Relaxed structures from a DFT study of interstitial Ga near the interface of amorphous SiO2 on amorphous InGaZnO4 (model 2)

They can include metastable forms and reference structures, such as a clean host or a free molecule. Learned potentials proposed many of the starting structures, and made any amorphous part.

A periodic cell (Ga21In20O150Si35Zn20, charge +3), relaxed in r2SCAN:
246
Lattice="11 0 0 0 11 0 0 0 26.7144" pbc="T T T"
O 1.325 7.018 0.023
Zn 8.934 1.141 0.104
O 6.947 1.386 0.156
O 3.591 9.079 0.178
O 7.277 3.886 0.524
Zn 10.691 3.43 0.58
O 6.766 6.87 0.699
O 9.68 10.512 0.817
Zn 5.83 0.052 0.872
O 6.821 9.431 0.865
Ga 2.576 10.534 1.103
Zn 2.773 7.62 1.274
O 9.916 7.818 1.302
Zn 2.386 2.661 1.632
Zn 0.071 6.29 1.665
O 4.05 6.266 1.698
O 4.214 0.111 1.82
O 9.546 2.324 1.769
O 1.459 9.225 1.813
O 0.974 4.146 1.939
O 9.177 5.367 2.002
Zn 10.614 0.654 2.119
In 8.593 9.195 2.146
O 1.56 0.951 2.157
In 8.033 3.539 2.573
In 5.832 6.715 2.554
O 1.502 6.813 2.922
O 3.43 3.333 3.062
In 2.976 5.35 3.253
O 6.707 2.141 3.393
O 7.559 7.753 3.387
O 9.156 10.858 3.426
Ga 4.623 10.298 3.489
O 6.954 5.192 3.625
Ga 1.586 8.569 3.617
Ga 8.722 6.164 3.686
O 3.536 8.816 3.681
O 6.457 10.286 3.682
In 0.331 3.646 3.848
Zn 4.875 2.458 3.987
Ga 7.59 0.705 4.111
Zn 2.048 0.807 4.077
O 9.38 4.069 4.338
O 4.573 6.369 4.411
O 3.941 0.686 4.501
O 0.96 10.087 4.586
O 9.991 6.95 4.681
O 0.615 1.878 4.853
Zn 10.313 0.299 4.987
Zn 6.897 8.716 5.041
O 1.717 4.767 5.13
Ga 5.936 5.273 5.268
Ga 3.757 7.822 5.431
O 4.785 3.788 5.547
O 1.813 7.852 5.511
O 8.654 1.319 5.597
O 5.075 9.129 5.9
O 6.723 6.833 6.139
Ga 3.038 3.877 6.166
In 0.281 6.405 6.173
O 8.123 9.695 6.19
In 9.092 3.361 6.316
O 6.17 1.089 6.447
O 7.186 4.307 6.4
Ga 1.141 9.52 6.434
O 2.887 2.024 6.509
In 4.306 0.173 6.567
O 0.111 0.152 6.861
Ga 1.174 1.714 7.014
O 3.972 6.829 7.029
Ga 7.751 0.401 7.064
Zn 6.125 2.896 7.249
O 9.622 5.325 7.212
Ga 7.835 5.913 7.329
O 2.713 9.946 7.253
O 10.887 8.441 7.425
O 10.852 2.956 7.462
Zn 5.608 7.846 7.467
Ga 9.073 8.926 7.572
O 2.92 4.289 7.933
O 8.222 2.197 8.097
Zn 10.061 1.074 8.238
O 1.06 6.165 8.205
Ga 2.988 6.125 8.401
O 8.241 7.528 8.387
O 8.7 10.514 8.533
O 4.409 0.644 8.66
Zn 0.026 4.534 8.745
Zn 3.332 2.521 8.77
O 1.58 1.494 8.908
O 5.481 3.13 9.022
O 7.195 5.333 9.027
O 5.454 8.845 9.023
In 3.534 9.757 9.199
Ga 0.606 7.864 9.251
O 2.523 7.817 9.574
O 4.227 5.914 9.819
Ga 8.697 6.197 9.848
Ga 8.517 2.741 9.888
Ga 5.658 4.737 9.914
O 9.969 1.517 10.143
O 0.366 9.611 10.053
O 9.434 4.375 10.181
O 10.299 7.073 10.268
Zn 9.678 10.517 10.348
In 5.254 1.403 10.451
Ga 0.793 1.983 10.468
In 6.738 8.783 10.6
O 3.592 2.637 10.75
O 1.005 3.831 10.757
O 7.314 2.103 11.125
O 3.395 10.549 11.103
O 7.821 7.032 11.244
Ga 3.647 7.093 11.205
O 5.955 10.642 11.355
Ga 2.704 3.918 11.631
O 8.514 9.644 11.574
O 5.895 4.71 11.74
In 1.488 10.073 11.745
Zn 10.546 4.61 11.95
O 5.26 7.886 11.954
O 0.872 1.093 12.051
O 2.962 5.66 12.242
In 9.598 7.88 12.319
O 2.642 8.235 12.344
In 7.398 0.305 12.634
Zn 6.927 3.366 12.686
In 6.668 6.315 12.871
O 10.749 6.251 12.864
In 4.252 9.668 12.881
Zn 1.428 6.975 13.228
O 0.213 9.075 13.27
O 2.56 3.368 13.377
O 6.074 1.897 13.524
O 8.084 4.705 13.521
O 10.328 3.433 13.612
O 8.95 0.685 13.803
O 2.363 10.485 13.813
In 0.931 2.056 13.885
O 8.118 7.537 13.865
O 5.632 10.524 14.169
In 3.41 5 14.298
O 5.22 6.167 14.423
Si 1.054 9.826 14.486
Si 9.172 4.08 14.594
Si 5.548 1.034 14.809
O 0.111 0.058 14.993
O 2.128 6.444 15.094
Si 9.466 10.972 15.136
O 4.065 1.477 15.259
O 8.898 9.485 15.305
O 8.285 3.006 15.42
Si 8.113 8.09 15.393
O 3.962 8.218 15.549
O 1.592 2.49 15.722
O 9.83 5.025 15.748
Si 5.233 7.212 15.709
O 1.352 8.846 15.715
O 6.537 8.123 15.793
Si 2.469 7.732 16.048
O 6.545 1.188 16.075
Si 3.101 2.389 16.175
O 3.844 3.945 16.169
O 9.131 0.765 16.485
Si 7.957 1.863 16.512
O 8.833 7.238 16.53
O 5.003 6.216 16.957
Si 9.384 5.834 17.094
Si 4.618 4.723 17.441
O 2.525 7.526 17.625
O 3.117 1.925 17.698
O 5.914 3.889 17.816
O 8.221 5.066 17.907
O 7.974 2.424 18.014
O 10.552 6.165 18.158
O 0.713 0.775 18.435
Si 7.381 3.833 18.511
O 3.622 4.786 18.679
Si 1.978 1.761 18.829
Si 2.556 7.915 19.203
O 1.365 3.185 19.277
O 9.835 9.774 19.273
O 2.968 9.451 19.465
Si 10.828 0.042 19.593
Si 10.833 6.543 19.72
O 1.112 7.521 19.785
O 2.856 1.078 20.009
O 3.637 7.03 19.992
O 7.325 3.846 20.111
Si 3.77 5.441 20.166
O 9.905 1.127 20.393
O 9.66 7.416 20.436
O 0.086 5.145 20.52
Si 2.533 10.589 20.545
Si 9.264 8.977 20.612
Si 1.226 3.998 20.668
O 0.935 10.491 20.656
O 5.222 5.227 20.77
O 2.616 4.749 21.05
O 7.674 9.038 20.983
Si 6.478 4.433 21.356
Si 9.376 0.572 21.828
O 0.958 2.875 21.806
O 9.796 9.956 21.86
O 7.755 0.526 21.953
O 3.179 10.454 21.995
O 7.382 5.453 22.19
Si 7.232 9.992 22.245
O 5.892 3.23 22.262
O 5.644 9.841 22.365
O 10.036 1.486 22.99
Si 4.389 10.59 23.025
Si 0.457 2.245 23.186
O 8.853 7.366 23.336
O 4.865 1.084 23.403
O 9.638 4.949 23.419
Si 8.276 5.851 23.46
Si 5.321 2.605 23.607
O 7.846 9.689 23.737
O 1.401 1.195 24.025
O 3.969 3.349 24.19
O 0.491 3.444 24.274
O 0.954 5.991 24.35
Si 8.913 8.629 24.34
O 3.877 9.909 24.4
Si 10.797 4.865 24.505
O 6.46 2.788 24.767
O 7.516 5.603 24.842
O 10.367 9.123 24.778
O 3.188 7.349 24.909
O 5.6 8.289 25.431
Si 4.024 8.658 25.384
Si 2.076 6.316 25.461
Si 1.216 1.246 25.635
Si 3.489 3.489 25.712
O 8.228 8.126 25.773
O 2.785 4.916 25.967
O 10.253 4.894 26.071
O 10.785 1.769 26.201
O 2.387 2.338 26.271
O 1.548 10.798 26.286
Si 6.362 2.859 26.379
Si 6.786 8.211 26.489
O 4.762 3.14 26.703
In 8.358 5.691 26.691
In 0.036 9.033 26.699

A periodic cell (Ga21In20O150Si35Zn20, net moment 1 μB), relaxed in r2SCAN:
246
Lattice="11 0 0 0 11 0 0 0 26.7144" pbc="T T T"
In 8.506 5.972 0.022
O 6.952 1.523 0.147
O 3.492 9.094 0.137
In 10.963 9.051 0.058
Zn 9.051 1.136 0.182
O 7.274 4.035 0.182
Zn 10.744 3.55 0.543
O 6.726 6.928 0.75
Zn 5.821 0.164 0.816
O 6.772 9.517 0.888
O 9.711 10.549 1.06
Ga 2.501 10.551 1.088
Zn 2.648 7.583 1.225
O 9.667 7.778 1.227
O 4.197 0.122 1.733
O 9.538 2.425 1.742
Zn 2.312 2.571 1.691
O 3.928 6.258 1.682
O 1.386 9.204 1.783
O 0.988 4.088 1.99
In 7.781 3.469 2.099
O 9.106 5.295 2.051
O 1.598 0.872 2.168
Zn 10.7 6.581 2.336
In 8.439 9.24 2.301
Zn 10.55 0.747 2.452
In 5.707 6.559 2.6
O 3.608 3.407 2.753
O 1.477 6.874 2.925
In 2.78 5.241 3.17
Ga 4.502 10.333 3.399
O 6.836 4.927 3.532
O 7.416 7.63 3.479
O 6.571 2.19 3.63
Ga 1.552 8.63 3.619
O 8.84 10.854 3.644
In 10.901 3.647 3.721
O 3.455 8.852 3.687
O 6.286 10.192 3.75
Ga 8.493 6.019 3.782
Zn 4.606 2.484 4.044
O 0.095 1.68 4.241
Zn 1.849 0.838 4.287
O 4.378 6.329 4.392
O 10.055 6.824 4.382
Ga 7.271 0.592 4.525
O 3.821 0.68 4.473
O 9.093 4.245 4.626
O 0.835 10.043 4.613
Ga 7.406 3.414 4.811
O 1.383 4.619 5.106
Zn 6.824 8.674 5.126
Zn 10.009 0.25 5.174
Ga 3.661 7.815 5.378
O 8.477 1.816 5.492
O 4.247 3.735 5.563
O 1.778 7.813 5.558
Ga 5.167 5.352 5.822
O 4.954 9.029 6.007
In 0.196 6.314 6.108
Ga 2.503 3.587 6.247
O 6.574 6.731 6.184
O 8.179 9.673 6.181
O 6.2 0.909 6.274
O 2.32 1.726 6.322
O 6.743 4.178 6.375
Ga 1.003 9.48 6.443
In 4.219 0.127 6.515
In 9.407 3.195 6.787
O 10.855 0.013 6.928
O 4.047 6.511 6.955
O 9.504 5.269 7.168
Ga 7.723 5.802 7.306
O 2.562 9.987 7.289
O 10.818 8.317 7.42
Zn 7.724 0.293 7.453
Zn 6.237 2.568 7.464
Zn 5.563 7.824 7.53
Ga 0.981 1.307 7.571
Ga 9.009 8.843 7.606
O 0.205 3.008 7.679
O 2.796 4.095 8.002
O 8.13 2.21 8.2
O 1.09 6.096 8.15
O 8.189 7.377 8.348
Ga 2.998 5.967 8.403
O 4.47 0.624 8.581
Zn 3.401 2.477 8.914
O 8.355 10.078 8.875
Zn 0.356 4.474 9.005
O 7.241 5.158 9.021
O 5.444 3.021 9.113
O 5.377 8.751 9.105
O 1.784 1.262 9.21
Ga 0.675 7.798 9.207
In 3.492 9.755 9.186
O 2.611 7.705 9.485
O 4.271 5.781 9.788
Ga 8.761 6.108 9.793
Ga 8.659 2.637 9.939
Ga 5.719 4.632 9.961
O 0.533 9.533 10.041
Zn 9.836 10.505 10.105
O 10.042 1.442 10.152
O 9.514 4.329 10.232
O 10.37 7 10.212
In 7.005 8.872 10.39
In 5.239 1.263 10.547
Ga 0.763 1.911 10.58
O 1.063 3.773 10.831
O 3.664 2.597 10.894
Ga 3.775 7.074 11.124
O 3.532 10.603 11.095
O 7.41 2.08 11.184
O 7.926 7.037 11.179
O 6.115 10.56 11.41
O 8.757 9.68 11.591
Ga 2.765 3.905 11.696
O 5.952 4.699 11.784
In 1.602 10.078 11.768
O 5.373 7.836 11.893
Zn 10.546 4.611 11.989
O 0.928 1.056 12.173
O 3.048 5.671 12.228
O 2.759 8.245 12.246
In 9.705 7.888 12.253
In 7.659 0.331 12.532
Zn 6.959 3.34 12.713
In 6.747 6.369 12.806
In 4.444 9.623 12.801
O 10.837 6.26 12.853
Zn 1.523 7.018 13.155
O 0.36 9.017 13.334
O 6.21 1.805 13.55
O 2.584 3.418 13.461
O 8.119 4.699 13.566
O 10.368 3.424 13.658
O 2.496 10.442 13.835
O 9.044 0.737 13.903
O 8.217 7.55 13.853
In 0.984 2.072 13.954
In 3.524 5.058 14.275
O 5.653 10.439 14.261
O 5.333 6.2 14.437
Si 1.185 9.818 14.517
Si 9.202 4.064 14.62
Si 5.649 0.956 14.821
O 0.22 0.036 15.042
O 2.213 6.484 15.07
Si 9.577 10.975 15.19
O 4.189 1.498 15.287
Si 8.213 8.096 15.373
O 8.994 9.494 15.354
O 8.324 3.008 15.483
O 4.071 8.208 15.647
Si 5.351 7.215 15.734
O 1.68 2.449 15.795
O 9.89 4.995 15.776
O 6.652 8.127 15.83
O 1.477 8.888 15.799
O 6.636 1.121 16.114
Si 2.561 7.731 16.06
Si 3.208 2.392 16.187
O 3.922 3.962 16.181
O 9.239 0.772 16.549
Si 8.024 1.834 16.545
O 8.933 7.239 16.521
O 5.159 6.197 16.982
Si 9.419 5.822 17.09
Si 4.681 4.731 17.451
O 2.576 7.443 17.635
O 3.22 1.938 17.727
O 5.922 3.853 17.919
O 8.22 5.071 17.875
O 8.014 2.418 18.05
O 10.561 6.125 18.192
O 0.76 0.792 18.401
Si 7.424 3.833 18.53
O 3.635 4.857 18.648
Si 2.034 1.77 18.807
Si 2.561 7.918 19.178
O 9.833 9.784 19.236
O 1.421 3.2 19.252
O 2.971 9.464 19.39
Si 10.839 0.053 19.529
Si 10.857 6.558 19.729
O 1.099 7.581 19.75
O 2.861 1.066 20.019
O 7.428 3.913 20.139
Si 3.81 5.475 20.142
O 3.6 7.061 20.051
O 9.922 1.148 20.32
O 9.676 7.433 20.44
O 0.182 5.179 20.537
Si 2.521 10.564 20.503
O 5.308 5.326 20.646
Si 9.272 9 20.59
O 0.925 10.469 20.594
Si 1.298 4.001 20.654
O 7.678 9.062 20.947
O 2.712 4.711 21.042
Si 6.506 4.513 21.329
O 7.747 0.569 21.844
Si 9.372 0.616 21.758
O 0.995 2.861 21.757
O 9.791 10.002 21.821
O 3.128 10.333 21.956
O 5.805 3.315 22.152
O 7.335 5.533 22.233
Si 7.215 10.046 22.184
O 5.625 9.901 22.277
O 10.012 1.548 22.909
Si 4.347 10.604 22.955
Si 0.444 2.281 23.146
O 4.717 1.154 23.167
O 9.63 5.052 23.338
O 8.839 7.486 23.33
Si 5.209 2.645 23.469
Si 8.279 5.957 23.472
O 7.797 9.789 23.688
O 1.362 1.227 23.987
O 3.897 3.406 24.093
O 0.464 3.512 24.18
O 0.942 6.058 24.221
Si 10.786 4.939 24.435
Si 8.839 8.739 24.359
O 3.922 9.994 24.384
O 6.396 2.707 24.587
O 3.182 7.427 24.762
O 10.259 9.273 24.848
O 7.592 5.738 24.882
Si 2.04 6.429 25.349
Si 3.977 8.713 25.362
O 5.546 8.332 25.461
Si 1.197 1.293 25.611
Si 3.434 3.569 25.635
O 8.122 8.24 25.762
O 2.745 5.011 25.851
O 10.26 4.957 25.99
O 10.769 1.851 26.143
O 2.362 2.404 26.19
Si 6.342 2.925 26.186
O 1.511 10.844 26.244
O 4.763 3.231 26.541
Si 6.707 8.268 26.55
O 1.286 7.187 26.564

A periodic cell (Ga21In20O150Si35Zn20, net moment 1 μB), relaxed in r2SCAN:
246
Lattice="11 0 0 0 11 0 0 0 26.7144" pbc="T T T"
O 1.37 7 0.001
Zn 8.9 0.956 0.174
O 6.886 1.281 0.193
O 3.635 9.121 0.199
Zn 10.493 3.319 0.49
O 7.226 3.836 0.466
O 6.711 6.826 0.612
O 6.915 9.371 0.853
O 9.78 10.426 0.912
Zn 5.838 10.891 1.007
O 9.856 7.616 1.086
Ga 2.549 10.545 1.141
Zn 2.764 7.634 1.331
Zn 2.028 2.698 1.506
Zn 0.061 6.176 1.624
O 9.365 2.228 1.698
O 4.005 6.23 1.667
O 0.722 4.168 1.827
O 1.421 9.173 1.764
O 4.229 0.12 1.934
O 9.034 5.288 2.018
O 1.592 0.902 2.091
In 8.684 9.025 2.146
Zn 10.579 0.701 2.35
In 7.902 3.495 2.536
In 5.795 6.668 2.506
O 3.339 3.316 2.719
Zn 4.466 1.854 2.936
O 1.443 6.762 2.897
In 2.932 5.282 3.237
O 7.534 7.652 3.375
O 6.483 2.083 3.539
O 9.113 10.682 3.454
Ga 1.45 8.512 3.612
O 3.384 8.719 3.61
O 6.409 10.22 3.603
O 6.772 5.117 3.655
In 0.122 3.7 3.807
Ga 8.643 6.021 3.76
Ga 4.586 10.075 3.823
Ga 7.595 0.542 4.07
Zn 1.872 0.805 4.181
O 0.141 1.69 4.196
O 9.156 4.085 4.369
O 4.44 6.382 4.376
O 3.832 0.63 4.495
O 9.974 6.905 4.608
O 0.873 10.03 4.582
O 1.613 4.687 5.05
Zn 6.976 8.66 5.018
Zn 10.122 0.196 5.136
Ga 5.973 2.637 5.271
O 4.492 3.782 5.291
Ga 5.699 5.331 5.287
Ga 3.616 7.775 5.404
O 8.443 1.362 5.534
O 1.714 7.801 5.523
O 4.992 9.123 5.666
Ga 2.769 3.653 6.112
O 8.2 9.629 6.136
In 0.19 6.343 6.173
O 6.626 6.748 6.165
O 2.361 1.837 6.302
O 6.877 4 6.282
In 9.09 3.281 6.392
Ga 1.049 9.496 6.441
O 5.94 1.304 6.533
In 4.031 0.373 6.633
O 10.959 0.033 6.9
O 3.959 6.814 6.998
O 9.441 5.289 7.131
Zn 7.807 0.408 7.243
O 2.671 9.88 7.234
Ga 0.851 1.534 7.445
O 10.959 3.13 7.375
Ga 7.742 5.929 7.373
Zn 5.518 7.937 7.395
O 10.844 8.366 7.463
Ga 9.034 8.908 7.596
O 3.009 4.186 7.841
Zn 6.356 2.821 7.902
O 8.193 2.299 8.156
O 1.069 6.09 8.184
Ga 2.993 6.042 8.352
O 8.193 7.467 8.4
O 4.32 0.7 8.701
Zn 0.086 4.489 8.822
O 8.371 10.212 8.772
Zn 3.336 2.6 8.927
O 7.151 5.231 9.024
O 5.417 8.887 8.972
O 1.682 1.481 9.063
Ga 0.648 7.86 9.244
In 3.483 9.752 9.203
O 5.354 3.088 9.416
O 2.56 7.768 9.536
O 4.173 5.839 9.819
Ga 8.713 6.203 9.849
Ga 8.718 2.703 9.898
O 0.55 9.625 10.026
Zn 9.857 10.599 10.01
O 10.091 1.522 10.108
Ga 5.659 4.782 10.063
O 9.477 4.441 10.176
O 10.32 7.113 10.252
In 6.998 8.995 10.31
Ga 0.811 2 10.575
In 4.996 1.277 10.704
O 0.972 3.882 10.793
O 3.361 2.569 10.933
Ga 3.663 7.137 11.149
O 3.483 10.613 11.133
O 7.53 2.225 11.211
O 7.846 7.134 11.194
O 6.099 10.638 11.39
O 8.756 9.768 11.501
Ga 2.637 4.009 11.707
In 1.534 10.13 11.807
O 5.87 4.796 11.877
O 5.278 7.899 11.866
Zn 10.525 4.699 11.962
O 0.883 1.117 12.168
O 2.962 5.748 12.255
In 9.639 7.984 12.272
O 2.668 8.3 12.3
In 7.697 0.451 12.415
Zn 6.96 3.419 12.708
In 6.676 6.481 12.839
In 4.381 9.632 12.843
O 10.742 6.332 12.881
Zn 1.426 7.083 13.216
O 0.289 9.078 13.38
O 6.152 1.837 13.456
O 2.49 3.52 13.477
O 10.306 3.479 13.622
O 8.07 4.799 13.593
O 8.975 0.718 13.913
O 8.139 7.666 13.865
O 2.436 10.497 13.865
In 0.922 2.134 13.955
In 3.475 5.137 14.285
O 5.548 10.486 14.28
O 5.267 6.307 14.47
Si 9.166 4.128 14.607
Si 1.13 9.879 14.558
Si 5.593 1.022 14.758
O 0.17 0.103 15.064
O 2.16 6.557 15.098
O 4.146 1.622 15.21
Si 9.529 10.995 15.206
Si 8.158 8.143 15.411
O 9.005 9.501 15.439
O 8.293 3.055 15.457
O 4.008 8.293 15.701
O 1.627 2.507 15.796
O 9.885 5.017 15.779
Si 5.29 7.305 15.78
O 1.416 8.951 15.845
O 6.598 8.21 15.874
O 6.578 1.194 16.049
Si 2.501 7.793 16.103
Si 3.165 2.462 16.156
O 3.861 4.041 16.189
O 9.176 0.811 16.545
Si 7.97 1.876 16.506
O 8.837 7.215 16.525
O 5.086 6.278 17.02
Si 9.419 5.838 17.097
Si 4.653 4.786 17.451
O 3.21 1.957 17.681
O 2.521 7.467 17.672
O 5.938 3.934 17.83
O 7.955 2.422 18.022
O 8.286 5.063 17.953
O 10.596 6.195 18.149
O 0.768 0.782 18.391
Si 7.402 3.841 18.514
O 3.66 4.826 18.698
Si 2.041 1.769 18.775
O 1.414 3.185 19.242
Si 2.57 7.899 19.227
O 9.88 9.764 19.219
O 2.976 9.445 19.443
Si 10.855 0.052 19.53
Si 10.857 6.541 19.716
O 1.132 7.519 19.84
O 2.897 1.073 19.97
O 7.334 3.843 20.117
O 3.65 7.042 20.053
Si 3.791 5.448 20.193
O 9.902 1.128 20.307
O 9.672 7.416 20.41
O 0.104 5.127 20.491
Si 2.547 10.595 20.511
Si 1.247 3.98 20.641
Si 9.283 8.982 20.558
O 0.949 10.519 20.618
O 5.234 5.227 20.812
O 7.688 9.039 20.913
O 2.627 4.737 21.051
Si 6.502 4.427 21.37
Si 9.361 0.585 21.744
O 0.966 2.838 21.754
O 9.802 9.977 21.792
O 7.738 0.521 21.85
O 3.186 10.429 21.958
O 7.416 5.452 22.178
Si 7.234 9.986 22.183
O 5.93 3.215 22.267
O 5.648 9.805 22.317
O 9.996 1.514 22.9
Si 4.394 10.554 22.994
Si 0.439 2.223 23.139
O 4.878 1.051 23.324
O 9.708 4.998 23.346
O 8.855 7.392 23.275
Si 8.325 5.861 23.439
Si 5.339 2.561 23.593
O 7.872 9.716 23.662
O 1.347 1.135 23.955
O 3.987 3.304 24.158
O 0.49 3.424 24.211
O 1.014 5.959 24.339
Si 8.917 8.644 24.299
O 3.86 9.892 24.362
Si 10.829 4.857 24.473
O 10.362 9.138 24.75
O 6.477 2.679 24.752
O 7.591 5.583 24.82
O 3.228 7.349 24.918
O 5.611 8.351 25.399
Si 4.027 8.681 25.402
Si 2.128 6.293 25.466
Si 1.178 1.174 25.58
Si 3.48 3.424 25.683
O 8.202 8.127 25.688
O 2.839 4.882 25.928
O 10.241 4.854 26.009
O 10.73 1.676 26.115
O 2.323 2.314 26.161
O 1.58 10.748 26.227
Si 6.348 2.748 26.368
Si 6.793 8.191 26.454
O 4.74 3.015 26.654
In 8.382 5.701 26.711
In 0.068 8.989 26.68

A periodic cell (Ga21In20O150Si35Zn20, charge +2, net moment 1 μB), relaxed in r2SCAN:
246
Lattice="11 0 0 0 11 0 0 0 26.7144" pbc="T T T"
O 1.325 7.016 0.003
Zn 8.926 1.12 0.103
O 6.939 1.385 0.127
O 3.566 9.068 0.162
O 7.273 3.893 0.505
Zn 10.672 3.413 0.574
O 6.758 6.882 0.686
O 9.684 10.488 0.807
Zn 5.832 0.071 0.894
O 6.816 9.443 0.855
Ga 2.557 10.526 1.098
O 9.879 7.763 1.225
Zn 2.761 7.61 1.276
Zn 2.356 2.658 1.637
O 9.517 2.298 1.74
Zn 0.062 6.268 1.669
O 4.044 6.259 1.692
O 4.199 0.097 1.81
O 1.432 9.213 1.797
O 0.949 4.137 1.923
O 9.168 5.345 2.003
Zn 10.596 0.64 2.127
O 1.545 0.938 2.142
In 8.596 9.164 2.134
In 8.014 3.523 2.56
In 5.825 6.715 2.551
O 1.494 6.807 2.908
O 3.43 3.328 3.043
In 2.975 5.343 3.255
O 6.689 2.114 3.362
O 7.563 7.735 3.38
O 9.146 10.838 3.415
Ga 4.606 10.284 3.483
O 6.934 5.178 3.617
Ga 1.569 8.562 3.612
Ga 8.714 6.128 3.701
O 3.517 8.803 3.665
O 6.441 10.269 3.671
In 0.321 3.659 3.859
Zn 4.864 2.446 3.975
Ga 7.577 0.688 4.098
Zn 2.03 0.803 4.069
O 9.352 4.069 4.33
O 4.564 6.363 4.412
O 3.925 0.677 4.489
O 0.943 10.081 4.579
O 9.99 6.944 4.668
O 0.602 1.874 4.853
Zn 10.301 0.294 4.983
Zn 6.89 8.704 5.03
O 1.721 4.77 5.133
Ga 5.927 5.265 5.265
Ga 3.743 7.813 5.427
O 4.783 3.772 5.545
O 1.803 7.849 5.504
O 8.638 1.307 5.586
O 5.061 9.122 5.888
O 6.716 6.828 6.139
Ga 3.035 3.866 6.166
In 0.279 6.391 6.166
O 8.11 9.681 6.189
In 9.08 3.353 6.311
O 6.156 1.082 6.439
O 7.174 4.304 6.404
Ga 1.126 9.512 6.43
O 2.879 2.014 6.511
In 4.29 0.167 6.555
O 0.097 0.143 6.861
Ga 1.163 1.704 7.01
O 3.961 6.829 7.033
Ga 7.734 0.388 7.056
Zn 6.098 2.89 7.233
O 9.61 5.322 7.221
Ga 7.821 5.907 7.335
O 2.699 9.94 7.251
O 10.88 8.43 7.431
O 10.842 2.949 7.463
Zn 5.598 7.85 7.457
Ga 9.065 8.915 7.569
O 2.929 4.278 7.935
O 8.216 2.187 8.095
Zn 10.039 1.071 8.23
O 1.059 6.157 8.215
Ga 2.986 6.112 8.402
O 8.229 7.525 8.402
O 8.684 10.502 8.535
O 4.401 0.639 8.654
Zn 0.008 4.532 8.726
Zn 3.326 2.507 8.768
O 1.575 1.487 8.909
O 5.492 3.117 9.025
O 7.192 5.325 9.038
O 5.445 8.842 9.021
In 3.524 9.753 9.191
Ga 0.606 7.852 9.25
O 2.526 7.809 9.589
O 4.224 5.901 9.823
Ga 8.698 6.191 9.848
Ga 8.511 2.738 9.882
Ga 5.654 4.725 9.916
O 9.962 1.51 10.142
O 0.368 9.598 10.059
O 9.432 4.37 10.19
O 10.302 7.065 10.279
Zn 9.679 10.505 10.33
In 5.255 1.391 10.439
Ga 0.781 1.98 10.464
In 6.747 8.778 10.582
O 3.599 2.635 10.75
O 1.005 3.822 10.776
O 7.319 2.094 11.133
O 3.393 10.554 11.098
Ga 3.645 7.096 11.196
O 7.829 7.029 11.251
O 5.954 10.632 11.365
Ga 2.708 3.915 11.627
O 8.52 9.644 11.578
O 5.887 4.707 11.749
In 1.49 10.071 11.745
Zn 10.548 4.615 11.945
O 5.265 7.88 11.947
O 0.868 1.089 12.052
O 2.958 5.663 12.241
In 9.604 7.877 12.314
O 2.652 8.239 12.354
In 7.418 0.31 12.616
Zn 6.924 3.363 12.68
O 10.749 6.247 12.881
In 6.667 6.318 12.865
In 4.271 9.678 12.857
Zn 1.429 6.979 13.219
O 0.221 9.071 13.283
O 2.577 3.367 13.38
O 6.096 1.89 13.538
O 8.076 4.699 13.537
O 10.328 3.428 13.617
O 8.948 0.681 13.823
O 2.37 10.493 13.817
In 0.941 2.058 13.876
O 8.123 7.535 13.872
O 5.633 10.513 14.181
In 3.421 5.011 14.284
O 5.229 6.175 14.431
Si 1.065 9.83 14.49
Si 9.173 4.072 14.595
Si 5.561 1.022 14.812
O 0.118 0.056 15.005
O 2.136 6.447 15.097
Si 9.475 10.966 15.147
O 4.079 1.478 15.261
O 8.912 9.478 15.326
O 8.293 3.001 15.436
Si 8.121 8.086 15.396
O 3.972 8.219 15.575
O 1.6 2.488 15.719
Si 5.244 7.215 15.717
O 1.367 8.854 15.726
O 9.835 5.016 15.752
O 6.547 8.127 15.808
O 6.551 1.176 16.088
Si 2.475 7.732 16.051
Si 3.111 2.393 16.164
O 3.855 3.95 16.163
O 9.139 0.757 16.5
Si 7.962 1.853 16.519
O 8.835 7.229 16.538
O 5.024 6.214 16.967
Si 9.387 5.825 17.093
Si 4.625 4.722 17.438
O 2.521 7.513 17.63
O 3.126 1.933 17.69
O 5.914 3.884 17.831
O 8.227 5.057 17.912
O 7.973 2.415 18.023
O 10.558 6.156 18.156
O 0.719 0.774 18.415
Si 7.385 3.826 18.516
O 3.618 4.79 18.669
Si 1.982 1.762 18.812
Si 2.554 7.91 19.202
O 9.84 9.769 19.249
O 1.363 3.183 19.264
O 2.97 9.447 19.459
Si 10.829 0.039 19.569
Si 10.835 6.54 19.716
O 1.109 7.523 19.787
O 2.856 1.077 19.994
O 3.631 7.026 19.999
O 7.335 3.845 20.118
Si 3.771 5.436 20.159
O 9.904 1.126 20.363
O 9.656 7.414 20.421
O 0.091 5.143 20.517
Si 2.532 10.59 20.533
Si 9.261 8.977 20.589
O 0.934 10.49 20.636
Si 1.227 3.991 20.66
O 5.228 5.225 20.75
O 2.621 4.736 21.042
O 7.669 9.041 20.951
Si 6.474 4.428 21.356
Si 9.37 0.574 21.798
O 0.957 2.86 21.787
O 9.792 9.96 21.831
O 7.747 0.53 21.907
O 3.173 10.459 21.984
O 5.87 3.221 22.243
O 7.362 5.445 22.206
Si 7.224 9.997 22.213
O 5.636 9.842 22.332
O 10.025 1.488 22.961
Si 4.385 10.585 23.014
Si 0.449 2.239 23.171
O 8.828 7.379 23.313
O 4.87 1.075 23.394
O 9.636 4.965 23.403
Si 8.27 5.858 23.465
Si 5.313 2.601 23.598
O 7.843 9.708 23.701
O 1.389 1.187 24.007
O 3.956 3.337 24.175
O 0.48 3.443 24.247
O 0.953 5.985 24.333
Si 8.898 8.641 24.32
O 3.869 9.898 24.38
Si 10.791 4.864 24.495
O 6.458 2.8 24.746
O 10.357 9.123 24.752
O 7.532 5.616 24.855
O 3.185 7.341 24.882
Si 2.074 6.311 25.446
O 5.588 8.292 25.42
Si 4.01 8.651 25.375
Si 1.207 1.238 25.622
Si 3.48 3.479 25.701
O 8.204 8.158 25.745
O 2.784 4.91 25.945
O 10.249 4.882 26.056
O 10.773 1.76 26.173
O 2.377 2.33 26.25
O 1.544 10.789 26.265
Si 6.363 2.864 26.362
Si 6.773 8.224 26.481
O 4.76 3.134 26.68
In 8.375 5.717 26.712
In 0.031 9.015 26.678
